- SiH2Cl2 adsorbed on the Si-terminated TaSi2(10-12) surface pre-covered by 9.2 Cl nm⁻², slab cell with a surface area of 1.53 nm²: rev-vdW-DF2 (remark: the surface itself rearranges; the layer rearranges into a lower form than its reference; it may split as it lands; may include a further rebuilding of the surface; the layer is metastable) Cl–Si bond length in the adsorbate 2.06 Å, Si–H bond length in the adsorbate 1.48 Å
- SiH2Cl2 on N(CH3)2-covered, Si-terminated NbSi2(10-12) (N(CH3)2 coverage 3.9 nm⁻²), slab cell with a surface area of 1.53 nm²: rev-vdW-DF2 (remark: an adsorbed state may be short-lived; it may split as it lands) Cl–Si bond length in the adsorbate 2.06 Å, Si–H bond length in the adsorbate 1.48 Å